DFT results

Rh(C2H4)(acac)/Rh(100), acac: acetylacetonate by rev-vdW-DF2 → Bader net charge Q_ads -0.55 e, adsorption-induced work function shift Δφ for a surface area of 1.82 nm² per adsorbate -0.66 eV, ω_max of the adsorbate (harmonic) 3091 1/cm
bare Cu(100), C atom (in C2H5; bonded to 2 H and C, and to 2 Cu of the surface) of the adsorbed product of the step ZnEt2 → ZnEt* + Et*, coverage 0.99 per nm² by r2SCAN ΔSCF on r2SCAN+rVV10 geometries (remark: its lab check passed, but had no case like this; the product may have lower forms) → BE(C 1s) relative to the Fermi edge with single-line experimental calibration 283.40 eV
O_i near the a-Al2O3/1L-MoS2 interface, 0.2 Å into the monolayer MoS2 from interface 1, bonded to 1 S at charge 0, bonded to 1 Al + 1 S at charge -2, Fermi level at the VBM of monolayer MoS2, against O2 molecules by r2SCAN+rVV10 (remark: one site in one model; includes a wider rearrangement of the stack; the defect moves or rebonds away from this site; not converged with the cell's size; not checked against measurements) → E_f (q = 0) -0.71 eV
B diffusion along the coincidence interface of Rh(111) with N-terminated wurtzite AlN(000-1), matched at 4:3 surface cells, rotated by 30°, AlN strained by -0.1% and -0.1% by RPBE (remark: the same calculation in r2SCAN missed its lab check; an idealized interface) → relative energy of substitutional B, referenced to the most stable B state there 0.30 eV, energy of interstitial B above the most favourable B configuration there 0.00 eV
clean Si(001)-2×1, with its top two layers of Ge, band of the As-H stretch of AsH2 bonded to Ge (2 modes per cell) at the reacting site after the step AsH3(g) → AsH2* + H* (at the two atoms of one dimer (bare Ge and bare Ge)), 2.4 nm² cell by GGA-PBEsol (remark: the product may have lower forms) → intensity-weighted centroid of the harmonic frequencies 2050 1/cm
MgO, Li incorporated on the Mg sublattice neighboring a vacant O site, charge -1, atom: Li with 5 O at 2.08 to 2.17 Å, part of the defect by r²SCAN (remark: leaves out electrons in basins with no nucleus) → QTAIM atomic charge of Li in the ground state 0.85 e
monoclinic HfO2 (P21/c), C on O's site next to a vacancy of O, on the O site with 4 Hf neighbours at a mean 2.20 Å and the O site with 3 Hf neighbours at a mean 2.08 Å, net spin 1 μB at charge +1 and 0 μB at charge 0 by DD-r2SCAN (remark: one charge is never the lowest (negative U)) → E(0/+1) - E_VBM 2.84 eV, E_CBM - E(0/+1) 3.74 eV
surface-hydroxylated α-Al2O3(0001) with bridge-bonded OH at an areal density of 15.3 nm⁻², band of the O-H stretch of hydrogen-bonded OH bonded to two Al (the higher in wavenumber of 2 such; 3 modes per cell) at the reacting site after the step O-H* + Si(nPr)Cl3 → O-Si(nPr)Cl2* + HCl, 1.4 nm² cell by r2SCAN+rVV10 (remark: such values missed their lab check in r2SCAN+rVV10; the product may have lower forms) → harmonic vibrational frequency of the band's lowest mode 3743 1/cm, highest harmonic frequency in the band 3781 1/cm, vibrational wavenumber (harmonic, probing field normal to the surface) 3769 1/cm, band position (harmonic, electric vector parallel to the surface) 3748 1/cm
the aqueous conversion of [Ba(C2H7O7P2)(H2O)6]⁺ (dodecahedral, singlet, ligand bound by 2 phosphoryl O, protonated at alcohol O and phosphoryl O ×3) to [Ba(C2H7O7P2)(H2O)5]⁺ (dodecahedral, singlet, ligand bound by 1 alcohol OH and 2 phosphoryl O, protonated at coordinated alcohol O and phosphoryl O ×3), balanced by liquid water; ligand, in any protonation state: 1-hydroxyethane-1,1-diphosphonate by PBE0-D3(BJ)/SMD//B3LYP-D4 with no outer waters (remark: not checked against measurements) → standard Gibbs energy change (ΔG°, 25 °C) 1.6 kJ/mol
the product complex of the gas-phase abstraction Rh(Me-amd)(CO)2 + F → Rh(CH3NC(CH3)NCH2)(CO)2 + HF, doublet; Me-amd: N,N'-dimethylacetamidinate by PBE0-D3(BJ)//ωB97X-D3(BJ) (remark: not checked against measurements) → enthalpy relative to the separated reactants at 298 K -257.1 kJ/mol
N on O's site with added H near the interface of amorphous SiO2 on amorphous InGaZnO4, 1.1 Å into the amorphous InGaZnO4 from interface 2 by HSE (remark: one site in one model; the passivant doesn't stay bonded at the defect) → net spin magnetic moment in charge state +6 0.00 μB
oxygen vacancy with incorporated sulfur near the interface between amorphous HfO2 and the amorphous InGa3Zn2O8 beneath it, 0.7 Å into the amorphous InGa3Zn2O8 from interface 1 by TASK (remark: one site in one model; a metastable level in HSE06; the glass itself may hold the carrier; includes a wider rearrangement of the stack; an unsure charge correction; the same calculation in HSE06 missed its lab check) → (+6/+5) charge transition level above the a-InGa3Zn2O8 VBM 2.61 eV
H_i in the SiO2/Si(001) interface region under −1.5% biaxial strain, 1.4 Å into the amorphous SiO2 from interface 1, bonded to 1 Si at charge +1, bonded to 1 O at charge -1 by HSE (remark: one site in one model; its rebonding leaves an atom further out short of a bond; the H stays a proton, with its electrons on the stack's own atoms; this method missed its lab check) → isotropic 29Si hyperfine parameter at the most spin-polarized atom in charge state 0 -220.7 MHz
CoCl adsorbed on Co/Si-terminated CoSi(100) precovered with 5.1 I per nm², 1.17 nm² cell by RPBE//rev-vdW-DF2 (remark: the same calculation in rev-vdW-DF2 missed its lab check on clean surfaces; the search may have missed a lower arrangement of the layer) → energy of formation from Co(s), HCl(g) and H2(g) 0.37 eV, ΔΔE_ads vs. clean surface (positive = weaker binding) 0.95 eV
C2H5 adsorbed on Ru(0001) precovered with 2.5 acac per nm², 1.59 nm² cell, acac: acetylacetonate by optB88-vdW//rev-vdW-DF2 (remark: the same calculation in rev-vdW-DF2 missed its lab check on clean surfaces) → formation energy w.r.t. CH4(g) + H2(g) 1.04 eV
non-crystalline SiOCN with 11 atom % H (represented by Si40O40N18C10H14), reaction Si-N + H2S → Si-SH + H-N of one molecule with one Si-N bond, at one 1.74 Å bond picked as typical, with the attacked Si bonded to 3 O and 1 N, and the leaving N to 1 H and 2 Si at angles of 107° and 139° to the bond by r2SCAN on r2SCAN+rVV10 geometries (remark: the same calculation in r2SCAN+rVV10 missed its lab check on reaction energies; the glass is a bond-switching model; the attacked bond doesn't fully break) → overall reaction energy from the free gas molecule and guest-free glass to the product (negative if downhill) 1.79 eV
diamond-cubic Ge (Fd-3m), N on Ge's site next to interstitial O, net spin 0 μB at charge +1 and 1 μB at charge 0 by r²SCAN (remark: depends on the cell's size; such barriers missed their lab check, and real ones can be far lower) → Eb,p (classical, CC diagram, q = 0 before capture) 0.09 eV
α-cristobalite SiO2(101) with 4.9 single Si-OH groups per nm², reaction O-SiMe3* + Ti(OiPr)4 → O-Ti(OiPr)3* + SiMe3(OiPr) (inhibitor's displacement; following O-H* + SiMe3(NMe2) → O-SiMe3* + HNMe2; the grafted Si is bonded to one O of the surface), 1.63 nm² cell by RPBE//r2SCAN+rVV10 (remark: not checked against measurements) → E_ads before reaction (negative = bound) 0.27 eV, reaction energy ΔE, separated reactants → separated products 0.17 eV, energy change from the separated reactants to the separated products, at the energetically preferred site found 0.08 eV, E_rxn with the gaseous product still adsorbed, relative to the separated reactants 1.16 eV, desorption energy of the gaseous product -0.99 eV
O interstitial near the o-Hf0.5Zr0.5O2(100)/a-SiO2 interface, 0.8 Å into the amorphous SiO2 from interface 2, bonded to 1 O + 1 Si at charge +2, bonded to 1 Hf + 2 Si at charge -2 by HSE (remark: one site in one model; a metastable level; this method missed its lab check) → (0/-1) charge transition level above the VBM of orthorhombic Hf0.5Zr0.5O2 3.36 eV, (0/-1) thermodynamic charge transition level referenced to the conduction-band minimum of orthorhombic Hf0.5Zr0.5O2, positive downward 2.20 eV, (0/-1) charge transition level above the a-SiO2 VBM 3.84 eV, conduction band minimum of amorphous SiO2 minus the (0/-1) charge transition level 3.64 eV
Au (Fm-3m), cleavage through a sheet of Ni on Au sites in the (111) plane, 3.39 Ni per nm² or 1 per 4 primitive cells of the plane, neutral cell, cut between atomic planes 2.38 Å apart by RPBE on rescaled r2SCAN geometries (remark: not checked against measurements; may be of another magnetic state) → relaxed cleavage energy (sum over both faces) 1.317 J/m^2
amorphous mixed oxide of indium, gallium and zinc in the atomic proportions 10:1:1, O atom (bonded to 4 In; 3.36 Å from the defect) at an O vacancy holding two H (charge +2; as one H on metal and a hydroxyl; the missing O was bonded to 2 Ga and 1 Zn; nearest metals Ga at 1.8 Å, Zn at 1.9 Å, Ga at 2.8 Å, Ga at 3.2 Å and In at 3.5 Å) by HSE06 on r2SCAN geometries (remark: such values missed their lab check; a learned potential made the glass; the sign means little, as η is near 1) → ¹⁷O C_Q 1.79 MHz
4H-SiC, Si-on-C antisite neighboring an interstitial H atom, in its lowest form at each charge by r²SCAN (remark: not checked against measurements) → relaxation volume in charge state -1 with the Fermi level at the valence band maximum 18.5 Å³, relaxation volume ΔV_rel of the -1 charge state, Fermi energy at the conduction band edge 18.1 Å³, dE_f/dε_∥ ((001) biaxial strain, tension positive, charge state -1, EF = E_VBM) -419 meV/%, lowest slope of formation energy vs. tensile strain among defect orientations, uniaxial stress along [100], charge -1, Fermi level at the valence band maximum -171 meV/%, maximum strain derivative of the defect formation energy over orientations, uniaxial tension along [100], charge state -1, Fermi level at the VBM -166 meV/%
amorphous Ga2O3, O atom (bonded to 3 Ga; 2.73 Å from the defect) at interstitial H (charge -1; as a hydroxyl; nearest metals Ga at 2.5 Å, Ga at 2.6 Å, Ga at 3.1 Å, Ga at 3.1 Å and Ga at 3.2 Å) by HSE06 on r2SCAN geometries (remark: such values missed their lab check; a learned potential made the glass; metals trap two of the electrons; includes a lasting rearrangement of the glass; the sign means little, as η is near 1) → ¹⁷O C_Q 4.89 MHz
wurtzite AlN (P63mc), Li on Al's site next to O on N's site, charge 0, spin 1/2, about Cs symmetry, nucleus: N with 3 Al at 1.89 Å and 1 Li at 2.35 Å, with the most spin by r2SCAN on HSE06 geometries (remark: in a test radical the isotropic part was over 25% off the all-electron value) → isotropic ¹⁴N hfcc 39.6 MHz, ¹⁴N anisotropic hyperfine constant b (A∥ = a + 2b) 31.8 MHz